Simulation summary

## c-indium oxide, substitutional silicon on the indium site neighboring substitutional molybdenum on the indium site, charge +2, spin 1, on the In site with 6 O at a mean 2.19 Å and the In site with 6 O at a mean 2.19 Å, about C1 symmetry
r2SCAN on HSE06 geometries results
net spin on all the In atoms: 0.08 electrons
net spin on all the Mo atoms: 1.55 electrons
net spin on all the O atoms: 0.37 electrons
net spin on all the Si atoms: 0.00 electrons